1. amorphous SiO2 with 4.1 OH per nm², bis(acetylacetonato)dicarbonylruthenium adsorbed on a full inhibitor layer of bis(dimethylamino)dimethylsilane (bound by SiMe2(NMe2)2 + H* → SiC4H12N* + C2H7N; 2.1 per nm²), 1.45 nm² cell: transition-state theory on HSE06-D3(BJ)//r2SCAN+rVV10 (remark: not checked against measurements; one patch of a glass that a learned potential made; the slab has a lower form; with estimated vibrations) Arrhenius activation energy of molecular desorption (250 °C) 0.73 eV, log10 of the rate constant of molecular desorption in s⁻¹ (150 °C) 10.0, log10 of the rate constant of molecular desorption in s⁻¹ (250 °C) 11.7, log10 of the rate constant of molecular desorption in s⁻¹ (350 °C) 12.8